Calculated properties

compound; symmetry; case; functional; remark; surface energy [J/m²]
(0 0 1) CaO2 surface; Immm, orthorhombic; 13.7 Å thick film; r²SCAN; -; 0.84
(1 1 0) MgC2 surface; P42/mnm, tetragonal; 13.9 Å thick film; LDA; doubtful: it includes the strain energy of another functional's geometry; 0.93